DFT results

compound; space group; theory; compression modulus [GPa]; expt.
monoclinic Si5GeC4; Cm, #8; PET-OMAD-S (machine-learned potential); 134; -
monoclinic CdHg2ZnS4; Cm, #8; MACE-MPA-0 (machine-learned potential); 52; -
monoclinic Cd3InGaSnO8; Cm, #8; MACE-MPA-0 (machine-learned potential); 126; -
Si7C3Ge4; R3m; PET-OMat-S (machine-learned potential); 92; -
InSb-I; -; RPBE; 34; bulk modulus 46.9 GPa (298 K, from single-crystal elastic constants)
NbVN2; Pmm2; DFT-PBEsol; 339; -
monoclinic ZrPtS2Se2; Pm, #6; MACE-MPA-0+D3(BJ) (machine-learned potential); 49; -
rhombohedral NaLiTaNbO6; R3, #146; DFT-PBE; 103; -
zinc-blende AlAs; -; PET-MAD-S 1.6+D3(BJ) (machine-learned potential); 70; bulk modulus 77 GPa (zincblende)
monoclinic ScIn5Y2N8; Pm, #6; PET-OMat-S (machine-learned potential); 158; -
monoclinic SnPbSi4Ge6; Cm, #8; PET-OMat-S (machine-learned potential); 58; -
InGa3As2Sb2; Cm; SevenNet-0 (machine-learned potential); 43; -